With optB86b-vdW, we obtain for monolayer ZrSSe on monolayer ZrSe2, Se-Zr-S from the bottom, in AbC CbA stacking (stacking listed bottom to top, anions in uppercase, layers strained to a common in-plane lattice constant) (remark: not checked against measurements; sensitive to the choice of valence shells) an energy relative to AbC AcB stacking of 71.89 meV per unit cell and an interlayer spacing between the facing atomic planes of 3.586 Å.
With r²SCAN+rVV10, we obtain for an upper-layer-shifted PtSSe/SnS2 bilayer, 7/12 of the long diagonal from AbC CbA, with PtSSe on top ordered Se-Pt-S from the bottom (ABC notation read from the bottom, anion planes capitalized, common strained lattice, AbC AcB reached at 1/3) (remark: not checked against measurements) an energy relative to AbC AcB stacking of 17.84 meV per unit cell, an interlayer spacing between the facing atomic planes of 3.213 Å and an electrostatic potential step (vacuum above minus below) of -828.6 mV.
With optB86b-vdW, we obtain for a bilayer of PtSSe (S-Pt-Se from the bottom) on ZrS2 midway between AbC AcB and AbC BaC stacking (sites lettered from the bottom, anions in capitals, strained to a common lattice) (remark: not checked against measurements; sensitive to the choice of valence shells) an energy relative to AbC AcB stacking of 19.63 meV per unit cell and an interlayer spacing between the facing atomic planes of 3.015 Å.
Calculations on an antiparallel bilayer of CdI2-type PbCl2 midway between AbC AcB and AbC BaC stacking (sites labeled bottom to top, uppercase for anions and lowercase for cations) with HSE06-D3(BJ) on r²SCAN+rVV10 geometries (remark: not checked against measurements; sensitive to the layer spacing, which this method didn't relax) yield an energy relative to AbC AcB stacking of 33.15 meV per unit cell.